Calculated properties

| formula | space group | case | functional | remark | result |
|---|---|---|---|---|---|
| gaseous ScCl3(NH3) | - | name: amminetrichloroscandium | B2GP-PLYP-D3(BJ)//ωB97X-D3(BJ) | not checked against measurements | vertical ionization energy 10.84 eV; adiabatic ionization energy 10.20 eV; vertical electron affinity 0.28 eV; adiabatic electron affinity 0.54 eV; anion vertical detachment energy 1.33 eV |
| amorphous indium gallium zinc oxide with an atomic ratio of In:Ga:Zn = 1:3:2 | - | O atom (neighbours Ga at 1.83 Å (which has 4 O), Ga at 1.84 Å (5 O), Zn at 1.98 Å (4 O); 3.17 Å from the defect) at an O vacancy holding one H (charge +1; as H on metal; the missing O was bonded to 1 In and 2 Ga; nearest metals Ga at 1.8 Å, In at 2.1 Å, Ga at 2.8 Å, Ga at 3.2 Å and Ga at 3.2 Å) | DFT (r2SCAN) | not checked against measurements; a learned potential made the glass; without the cell's charged background, about 0.2 eV higher per unit of positive charge; with the core hole its sign may differ | initial-state O 1s binding-energy shift (relative to its element's mean in the defect-free film) 0.04 eV; initial-state O 1s binding-energy shift (relative to the same atom without the defect) -0.32 eV |
| clean RuAl(110) slab | - | surface Ru atom (bonded to 6 Al and 4 Ru, and to 2 F of the adsorbate; 0.1 Å above the adsorbate-free surface's top heavy atom) beside reacted CF3 (split into CF (on Ru) and 2 × F (on Al and Ru)), θ = 1.00 nm⁻² | PBEsol ΔSCF on r²SCAN+rVV10 geometries | its lab check passed, but had no case like this; its calibration, in a metal, may not carry over; other products may be lower | core-level Ru 3d5/2 binding energy (from the Fermi level, calibrated to one measured line) 278.60 eV |
| amorphous indium gallium zinc oxide with an atomic ratio of In:Ga:Zn = 10:1:1 | - | In atom (neighbours O at 2.15, 2.18, 2.20, 2.20, 2.28 and 2.32 Å; nearest metal In at 3.18 Å; 3.63 Å from the defect) at interstitial H (charge +1; as a hydroxyl; nearest metals In at 2.5 Å, In at 2.6 Å, In at 2.6 Å, In at 2.9 Å and In at 3.1 Å) | LAK on r²SCAN geometries | such values missed their lab check, which had only other elements; a learned potential made the glass; the sign means little, as η is near 1 | quadrupole coupling C_Q of ¹¹⁵In -108 MHz; field-gradient asymmetry η 0.90 |
| B2 ScRu | Pm-3m | r2SCAN structure | HSE06 + Boltzmann transport with a constant mean free path | the same calculation in r2SCAN missed its lab check | apparent carrier density from the size of the mean Hall coefficient at 295 K 9.93 ×10²² cm⁻³; Hall mobility at 295 K per nm of mean free path 0.865 cm²/(V s) |
| the reaction BBB* → B2* + B* on Rh(211) | - | - | harmonic transition-state theory on optB88-vdW//rev-vdW-DF2 | the same calculation in rev-vdW-DF2 missed its lab check on barriers; the saddle has no imaginary mode on a rigid slab | log10 of the backward rate constant in s⁻¹ (300 °C, per site at unit coverages) 8.2 |
| diamond-cubic Ge | Fd-3m | In on Ge's site, charge -1, no free-carrier scattering, 1e20 defects/cm³ | r²SCAN + T-matrix and Boltzmann transport | this method missed its lab check on dopants that give free carriers | mean phonon-defect scattering rate (0.5 THz) 0.016 ns⁻¹; mean phonon-defect scattering rate (1 THz) 0.34 ns⁻¹; mean phonon-defect scattering rate (1.5 THz) 5.3 ns⁻¹; mean phonon-defect scattering rate (2 THz) 87 ns⁻¹; mean phonon-defect scattering rate (3 THz) 39 ns⁻¹; mean phonon-defect scattering rate (4 THz) 6.5 ns⁻¹ |
| wurtzite AlN with 16.7% Mg and 16.7% Hf on the cation sublattice | - | (0001) film, +1% epitaxial strain, one Al₃₂Mg₈Hf₈N₄₈ SQS supercell, single-domain state | DFT (PBEsol) | the same calculation in r2SCAN+rVV10 missed its lab check | piezoelectric constant d33,f of a clamped film (along its normal) 15.58 pm/V |
| InGaZnO₄ (amorphous, low density, 5.53 g/cm³) | - | O atom (bonded to 2 In and 2 Zn; 3.40 Å from the defect) at an O vacancy (charge +2; the missing O was bonded to 2 In and 1 Ga; nearest metals In at 2.5 Å, Ga at 3.0 Å, In at 3.0 Å, Zn at 3.1 Å and In at 3.3 Å) | DFT (r2SCAN) | such values missed their lab check; a learned potential made the glass | quadrupole coupling C_Q of ¹⁷O 2.30 MHz; field-gradient asymmetry η 0.76 |
| gas-phase dissociative electron attachment e⁻ + Cu(acac)(N2) → Cu(N2)⁻ + acac | - | acac: acetylacetonato | PBE0-D3(BJ)//ωB97X-D3(BJ) | not checked against measurements | thermochemical threshold energy at 0 K 2.94 eV |
| surface reaction cyclo[CCCH(O)CHCH](a) → CCHCHCH(C)O(a) on the Ru(101̄1) facet | - | - | RPBE//rev-vdW-DF2 | not checked against measurements | reaction energy (each species adsorbed separately) -0.78 eV |
| Cl atom loss from gaseous TaCl₄(OH) to form TaCl₃(OH) | - | - | ωB97M-V//ωB97X-D3(BJ) | not checked against measurements | bond dissociation energy at 0 K 3.74 eV |